First-principles data

YAlO3 [Pnma], Sn substituting for Y, 1 in 8 | mBEEF (remark: doubtful: it includes the strain energy of another functional's geometry) | substitution energy 7.65 eV
Mg2TiIn3S8 [R-3m], Ca substituting for Mg, 1 in 4 | r²SCAN (remark: doubtful: it includes the strain energy of another functional's geometry) | substitution energy -0.61 eV
Cu4In3AlSe8 [P1], Ge substituting for In (site 3 of 3), 1 in 6 | HSE06 (remark: doubtful) | substitution energy 1.93 eV
HfNb₂C₃ [P3̄m1, #164], Ta atom occupying a Nb lattice site (Ta(Nb)), 1 in 8 | PET-OMat-S (machine-learned potential) | substitution energy -0.30 eV
Ba₂Pt₃PdGa₄ [C222, #21], Sn atom occupying a Ga lattice site (Sn(Ga)) (site 3 of 3), 1 in 12 | PET-OMAD-S (machine-learned potential) | substitution energy -0.05 eV
TiAl3-type TaPd₃, Cd atom occupying a Ta lattice site (Cd(Ta)), 1 in 9 | PET-OMat-S (machine-learned potential) | substitution energy 0.38 eV
Cr₄GeC₂P [P6̄m2, #187], As atom occupying a P lattice site (As(P)), 1 in 4 | HSE06 (remark: doubtful: it includes the strain energy of another functional's geometry) | substitution energy 1.14 eV
tetragonal SrHfO3 [I4/mcm], Cd substituting for Sr, 1 in 8 | HSE06 (remark: doubtful: the cell's symmetry or starting geometry may have kept it from a lower structure) | substitution energy 4.82 eV
Ti₄Fe₃Pd [P4/mmm, #123], Ru atom occupying a Fe lattice site (Ru(Fe)) (site 1 of 3), 1 in 12 | r²SCAN (remark: doubtful) | substitution energy -0.98 eV
Mg₂Ni₃As [R3̄m, #166], Zn atom occupying a Ni lattice site (Zn(Ni)), 1 in 12 | LDA (remark: doubtful: it includes the strain energy of another functional's geometry) | substitution energy 0.47 eV
Hf₅Si₃ [P6₃/mcm, #193], W atom occupying a Si lattice site (W(Si)), 1 in 12 | r²SCAN | substitution energy 3.27 eV
ZrNiSi₂ [Cmcm, #63], Co atom occupying a Ni lattice site (Co(Ni)), 1 in 8 | r²SCAN | substitution energy 0.16 eV